First-principles data

1. SrIn2 in Imma: DFT-r2SCAN average Bader charge of Sr 1.33 e, average Bader charge of In -0.66 e
2. In4CuPdSr2 in Amm2: DFT-r2SCAN average Bader charge of Sr 1.35 e, average Bader charge of Pd -1.05 e, average Bader charge of Cu -0.64 e, average Bader charge of In -0.25 e
3. TcCl2F5 in P-1: r2SCAN+rVV10 average Bader charge of Tc 2.68 e, average Bader charge of Cl 0.07 e, average Bader charge of F -0.56 e
4. V4CN in P21/c: DFT-r2SCAN average Bader charge of V 0.93 e, average Bader charge of C -1.95 e, average Bader charge of N -1.78 e
5. Cu2AuGa2 in C2/m: DFT-r2SCAN average Bader charge of Cu -0.04 e, average Bader charge of Au -0.60 e, average Bader charge of Ga 0.34 e
6. Au2PdCa in R-3m: DFT-r2SCAN average Bader charge of Ca 1.45 e, average Bader charge of Pd -0.35 e, average Bader charge of Au -0.55 e
7. ordered Sr1.5Ca1.5Zn2 in Amm2: DFT-r2SCAN average Bader charge of Sr 1.22 e, average Bader charge of Ca 0.89 e, average Bader charge of Zn -1.58 e
8. AuAg8Ca3 in R3m: DFT-r2SCAN average Bader charge of Ca 1.39 e, average Bader charge of Ag -0.43 e, average Bader charge of Au -0.75 e
9. C-type lanthanum oxide: DFT-r2SCAN average Bader charge of La 2.10 e, average Bader charge of O -1.40 e
10. SnGa6Zn in P-1: DFT-r2SCAN average Bader charge of Zn 0.01 e, average Bader charge of Ga -0.02 e, average Bader charge of Sn 0.11 e
11. C3H4N4O in P2_1/c: r2SCAN+rVV10 average Bader charge of C 1.24 e, average Bader charge of H 0.43 e, average Bader charge of O -1.26 e, average Bader charge of N -1.04 e
12. NiSc2As2 in P6_3/mmc: DFT-r2SCAN average Bader charge of Sc 1.65 e, average Bader charge of Ni -0.44 e, average Bader charge of As -1.43 e
13. Al16Ir7Ca6 in Fm-3m: DFT-r2SCAN average Bader charge of Ca 1.29 e, average Bader charge of Ir -4.53 e, average Bader charge of Al 1.56 e
14. AlCr2V6 in C2/m: DFT-r2SCAN average Bader charge of V 0.20 e, average Bader charge of Cr -0.52 e, average Bader charge of Al -0.16 e
15. C16H14N2O2S in P-1: r2SCAN+rVV10 average Bader charge of C 0.24 e, average Bader charge of H 0.07 e, average Bader charge of O -1.20 e, average Bader charge of N -1.29 e, average Bader charge of S 0.18 e
16. WRbCs2F6 in Fm-3m: r2SCAN+U average Bader charge of Cs 0.93 e, average Bader charge of Rb 0.90 e, average Bader charge of W 2.19 e, average Bader charge of F -0.82 e